First-principles data

CoSb$_{2}$O$_{3}$Br$_{2}$, two-dimensional crystal | HSE06 | conduction band minimum below the vacuum level: 3.37 eV
Y2NiF8 (space group C2/m), (110) surface, 5.5 Å film | r2SCAN+rVV10 | conduction band minimum below the vacuum level: 2.10 eV
NiPdF$_{6}$(10$\bar{1}$0) slab (space group R$\bar{3}$), 5.7-Å-thick slab | HSE12 | conduction band minimum below the vacuum level: 8.17 eV
BeCsF$_{3}$(001) slab (space group P2$_{1}$2$_{1}$2$_{1}$), 12.9-Å-thick slab | HISS | conduction band minimum below the vacuum level: 0.41 eV
CaV3O8 (space group C2/m), (110) surface, 14.0 Å film | HSE06 | conduction band minimum below the vacuum level: 4.13 eV
HfMoO4 (space group I41/amd), (110) surface, 7.0 Å film | r2SCAN | conduction band minimum below the vacuum level: 2.72 eV
NiCs$_{2}$Br$_{5}$(100) slab (space group I4mm), 11.3-Å-thick slab | vdW-DF-C09 | conduction band minimum below the vacuum level: 5.21 eV
AlInAsSb(110) slab (space group Pmn2$_{1}$), 11.2-Å-thick slab | N12-SX | conduction band minimum below the vacuum level: 3.46 eV
CdSe(100) slab (space group Pmmn), 10.8-Å-thick slab | r2SCAN | conduction band minimum below the vacuum level: 4.32 eV [experiment: CdSe (P63mc): electron affinity = 4.95 eV (approximate value)]
tetragonal BaO$_{2}$(100) slab (space group I4/mmm), 9.4-Å-thick slab | LDA | conduction band minimum below the vacuum level: 1.88 eV
ordered GaSe$_{0.5}$S$_{0.5}$ (space group Pm), two-dimensional crystal, 1-layer | r2SCAN+D3(BJ) | conduction band minimum below the vacuum level: 3.54 eV
InGa3AlP5 (space group Cm), (010) surface, 7.8 Å film | r2SCAN+D4 | conduction band minimum below the vacuum level: 4.08 eV